Computed values

With r²SCAN, we obtain for Te substituting for Ge or Si at the PtSi(110)/Si0.5Ge0.5(111) interface (0.63·10¹⁴ at./cm²) (remark: a nearly equal site gives another shift; the Fermi level reaches a band edge; an idealized interface; this method failed its lab check) a change in the conduction-band Schottky barrier with dopant segregation (doped − undoped) of -0.08 eV.
With r²SCAN, we obtain for H as an interstitial at the interface of TiC(111) on 4H-SiC(0001) (0.76×10¹⁴ per cm²) (remark: a nearly equal site gives another shift; an idealized interface; this method failed its lab check on Si and Ge) a change in the conduction-band Schottky barrier with dopant segregation (doped − undoped) of -0.02 eV.
With r²SCAN, we obtain for a-ZrO2 with an Ag overlayer (remark: a learned potential made the glass; this method failed a lab check: effective work function on HfO₂) a gate electrode EWF of 4.045 eV.
With r2SCAN+rVV10 with HSE06 band edges, we obtain for β-NaN3(01-12) deposited on cubic ZnS(100) a barrier height for holes going from NaN3 to ZnS of -1.12 eV and a barrier height for electrons going from ZnS to NaN3 of 0.71 eV.
With r2SCAN+rVV10, we obtain for columbite MgNb2O6(100) covered by WC-type MoP(0001) (remark: this method failed a lab check: work of separation) a work of separation of 1.54 J/m².
With r2SCAN+rVV10 with HSE06 band edges, we obtain for a cubic CoSi2(111)/cubic Cu3NbSe4(110) stack (remark: this method failed a lab check: a barrier's change between two metals on one substrate) an n-SBH of 0.83 eV and a p-SBH of 1.32 eV.
With r2SCAN+rVV10, we obtain for R-3m PtCoO2(01-12) on P21/c Ag2SiS3(001) (remark: this method failed a lab check: work of separation) a work of separation of 0.71 J/m².
With r²SCAN, we obtain for a film of Zr3Ga2 on Si(100) an interface energy of -0.43 J/m².